DFT results

A surface Si atom (bonded to 4 Ni and Si, and to Si of the adsorbate; 0.1 Å above the adsorbate-free surface's top heavy atom) beside reacted SiMeCl3 (split into CH3Cl2Si (on Ni and Si) and Cl (on Si)) on clean NiSi(010) (Pnma setting, b the shortest axis) (coverage 0.89 per nm²) was studied in r2SCAN+rVV10 (remark: the thin slab distorts; the surface is metastable, as it has a lower form; other products may be lower), where its min. Si-Ni bond distance equals 2.33 angstrom, its d_max(Si–Ni) equals 2.43 angstrom, its silicon–silicon bond length equals 2.45 angstrom and its silicon–silicon bond length to the adsorbed species equals 2.32 angstrom.